| Compound | Space group | Case | Theory | Result |
|---|---|---|---|---|
| HgZn5S3Se3 | Pm | neutral S-on-Se antisite defect (S_Se) (site 3 of 3), pure-element reservoirs, 24-atom supercell | DFT-PBEsol | formation energy E_f -0.25 eV |
| BiAs3 | R-3m | (0001) surface, 3.7 Å film | DFT-PBEsol | mean NN distance 2.612 Å; slab thickness between the outermost nuclei 1.490 Å; minimum interatomic distance 2.531 Å |